First-principles data

rhombohedral GeCr2SiTe6 [R3] by r2SCAN+rVV10 → maximum local spin moment 3.244 μB
Sb2STe2, freestanding sheet by DFT-PBEsol (remark: without LO-TO splitting) → highest phonon wavenumber at q = 0 (without LO–TO splitting) 229 cm-1